Crystal; System; Functional; Result
[Ru(C2H4NO2)2(H2O)2]+ in water; "octahedral, doublet, ligand bound by 2 amine N and 2 carboxyl O; ligand, in any protonation state: glycinate"; ωB97M-V/SMD//B3LYP-D4 with no outer waters; "ligand carboxyl O–Ru Wiberg bond order 0.52; WBI(Ru–N_amine) 0.39; Ru–OH₂ bond order (Wiberg) 0.31"
aqueous-phase [Ru(C7H5O2)(H2O)5]2+; "octahedral, doublet, ligand bound by 1 carboxyl O; ligand, in any protonation state: benzoate"; ωB97M-V/SMD//B3LYP-D4 with no outer waters; "ligand carboxyl O–Ru Wiberg bond order 0.53; lowest Ru–OH2 Wiberg bond index 0.32; maximum ruthenium–water bond order (Wiberg) 0.40"